yttrium oxytelluride (Y2O2Te) (I4/mmm, #139) (ε_biax = +2% in the (001) plane) was studied in DFT-r2SCAN, where its electron band mass equals 1.51 m0.

Experimentally, AgBr (phase not stated) has an electron mass of 0.288 m_e (4.2 K). Within DFT-PBE, AgBr (F-43m) is found to have an electron band mass of 0.21 m0.

Within revTPSS, SrAl2ZrO6 (R32) (at 16 GPa) is found to have an electron band mass of 1.36 m0.

Within DFT-PBEsol, ZnCd2SeTe2 (P3m1, #156) (ε_biax = +0.75% in the (0001) plane) is found to have an electron band mass of 0.05 m0.